Computed values

compound; case; functional; C 2p weight in the hole orbital created by vertical ionization [%]; Cr 3d weight in the hole orbital created by vertical ionization [%]; O 2p weight in the hole orbital created by vertical ionization [%]; H 1s weight in the hole orbital created by vertical ionization [%]; rms radius of the orbital vacated by ionization without geometry relaxation [angstrom]
gaseous CrO2Et2; name: diethyldioxochromium; ωB97M-V//ωB97X-D3(BJ); 51; 18; 15; 12; 1.7